Computed values

We ran r2SCAN on a germanium dopant on a gallium site (Ge_Ga) in ZnGa2Se4 (zinc gallium selenide) (P-42m) (substitution level 1/8) and found that its total spin magnetic moment of the cell is 0.926 μ_B and its maximum spin magnetic moment on a single atom is 0.146 μ_B.
When a palladium dopant on a calcium site (Pd_Ca) in powellite (calcium molybdate) (substitution level 1/4) is calculated with BLYP, the total spin magnetic moment of the cell is 2 μ_B and the maximum spin magnetic moment on a single atom is 1.164 μ_B.
We ran GAM on a neutral hydrogen interstitial (H_i) in AgLuFr2Br6 (Fm-3m) (30 atoms per supercell) and found that its total spin magnetic moment of the cell is 1 μ_B.
When an indium dopant on a magnesium site (In_Mg) in wolframite-type magnesium molybdate (substitution level 1/4) is calculated with SCAN+rVV10, the total spin magnetic moment of the cell is 1 μ_B and the maximum spin magnetic moment on a single atom is 0.558 μ_B.
When Lu substituting for Pu in PuTe (Fm-3m) (1 in 16) is calculated with HSE06, the total spin magnetic moment of the cell is 89.42 μ_B and the maximum spin magnetic moment on a single atom is 5.423 μ_B.
We ran r2SCAN on In substituting for Mg in Mg2SiO4 (Fd-3m) (1 in 16) and found that its total spin magnetic moment of the cell is 1 μ_B and its maximum spin magnetic moment on a single atom is 0.225 μ_B.
When a silicon dopant on a nitrogen site (Si_N) (site 1 of 3) in Al2Ga3InN6 (C2) (substitution level 1/18) is calculated with r2SCAN, the total spin magnetic moment of the cell is 1 μ_B and the maximum spin magnetic moment on a single atom is 0.210 μ_B.
We ran r2SCAN on Te substituting for Ta in LaTaO4 (Cmc21) (1 in 4) and found that its total spin magnetic moment of the cell is 1 μ_B and its maximum spin magnetic moment on a single atom is 0.182 μ_B.
We ran PBEsol on an iron dopant on a titanium site (Fe_Ti) in geikielite (magnesium titanate) (substitution level 1/8) (remark: doubtful: the run may have ended in a false, metastable or unconverged electronic or spin state) and found that its total spin magnetic moment of the cell is 4 μ_B and its maximum spin magnetic moment on a single atom is 3.044 μ_B.
When a nitrogen dopant on an oxygen site (N_O) (site 4 of 4) in Hf2PbBaO6 (Pmm2) (with 16.7% nitrogen) is calculated with r2SCAN, the total spin magnetic moment of the cell is 1 μ_B.
When a molybdenum dopant on a bismuth site (Mo_Bi) (site 2 of 3) in Bi3Te2Se (P-3m1) (substitution level 1/18) is calculated with rVV10, the total spin magnetic moment of the cell is 3 μ_B and the maximum spin magnetic moment on a single atom is 2.250 μ_B.
When a mercury dopant on an aluminum site (Hg_Al) (next to 1 In and 3 Se) in AlGa2InSe4 (P3m1) (substitution level 1/6) is calculated with rVV10 (remark: doubtful), the total spin magnetic moment of the cell is 0.088 μ_B and the maximum spin magnetic moment on a single atom is 0.007 μ_B.